{"formula": "NbWTe4", "sg": "Cm, No. 8", "case": "2D sheet, 3 layers", "xc": "LDA", "density of states within about 0.2 eV of the Fermi level [states/eV per atom]": 0.554}